DFT results

Q: What does optB88-vdW on rev-vdW-DF2 geometries give for an ordered monolayer of the amine C18H39N (R-NH2 → RNH2*, R = octadecyl) on pristine RuAl(110) (5.32 molecules per nm², 2 per cell) (remark: not checked against measurements; r2SCAN+rVV10's magnetism here may be an artefact; noisy by about 0.05 eV)?
A: The WF of the uncoated surface is 4.91 eV.

Q: What does rev-vdW-DF2 give for an ordered monolayer of the phosphonic acid C2H7O3P (R-PO(OH)2 → RPO3H* + ½ H2, R = ethyl) on bare Al(111) (4.15 molecules per nm², 2 per cell) (remark: not checked against measurements)?
A: The WF of the uncoated surface is 4.23 eV.

Q: What does rev-vdW-DF2 give for an ordered monolayer of the carboxylic acid C7H6O2 (R-COOH → RCOO* + ½ H2, R = phenyl) on bare Cu(110) surface (4.46 molecules per nm², 2 per cell) (remark: not checked against measurements)?
A: The WF of the uncoated surface is 4.73 eV.

Task: estimate the rev-vdW-DF2 result for an ordered monolayer of the carboxylic acid C7H5F9O2 (R-COOH → RCOO* + ½ H2, R = 1H,1H,2H,2H-perfluorohexyl) on bare Ir(111) surface (2.24 molecules per nm², 1 per cell) (remark: not checked against measurements).
Answer: WF of the uncoated surface 5.79 eV

Task: estimate the optB88-vdW on rev-vdW-DF2 geometries result for an ordered monolayer of the carboxylic acid C13H23F3O2 (R-COOH → RCOO* + ½ H2, R = 12,12,12-trifluorododecyl) on bare Ag(111) surface (3.97 molecules per nm², 2 per cell) (remark: not checked against measurements; noisy by about 0.05 eV).
Answer: WF of the uncoated surface 4.81 eV

Task: estimate the rev-vdW-DF2 result for an ordered monolayer of the phosphonic acid C12H27O3P (R-PO(OH)2 → RPO3H* + ½ H2, R = dodecyl) on Ta-terminated (0001) face of θ-TaN (4.48 molecules per nm², 1 per cell) (remark: not checked against measurements).
Answer: WF of the uncoated surface 5.32 eV

Task: estimate the rev-vdW-DF2 result for an ordered monolayer of the amine C6H7N (R-NH2 → RNH2*, R = phenyl) on bare Au(111) (4.58 molecules per nm², 2 per cell) (remark: not checked against measurements; without the herringbone reconstruction).
Answer: WF of the uncoated surface 5.48 eV

Q: What does BEEF-vdW on rev-vdW-DF2 geometries give for an ordered monolayer of the carboxylic acid C12H22O2 (R-COOH → RCOO* + ½ H2, R = undec-10-enyl) on bare W(110) surface (4.72 molecules per nm², 1 per cell) (remark: not checked against measurements)?
A: The WF of the uncoated surface is 5.07 eV.